Calculated properties

SiHF* dissociation to SiH* and F* on Mo/Si-terminated t-MoSi2(110)
functional: optB88-vdW//rev-vdW-DF2
remark: not checked against measurements
reaction energy (each species adsorbed separately): 0.24 eV

MoO2(C2H5)I* → MoO2I* + C2H5* on Mo(110)
functional: optB88-vdW//rev-vdW-DF2
remark: this method puts whole depositions too far uphill; a bond is so stretched that an adsorbate may be little more than its pieces
reaction energy (each species adsorbed separately): -0.45 eV